r²SCAN+rVV10 gives amorphous GeTeS (atomic ratio Ge:Te:S = 31:33:36) (remark: a learned potential made the glass) a density of 4.11 g/cc.
r²SCAN+rVV10 predicts that amorphous Ge36Te35Se29 (remark: a learned potential made the glass) has a density of 4.92 g/cc.